Simulation summary

Task: estimate the PBEsol ΔSCF on r²SCAN+rVV10 geometries result for a surface Hf atom (bonded to 6 O, and to F of the adsorbate; 1.6 Å below the adsorbate-free surface's top heavy atom; one of 2 alike) beside intact adsorbed WF6 on hydroxyl-covered monoclinic HfO$_2$(-111) with OH densities of 2.3 nm⁻² (terminal) and 2.3 nm⁻² (bridging) (surface concentration Γ = 0.76 nm⁻²) (remark: its lab check passed, but had no case like this; less sure for a transition metal in a compound).
Answer: binding energy offset of the hafnium 4f7/2 photoemission peak from the substrate's own peak 0.28 eV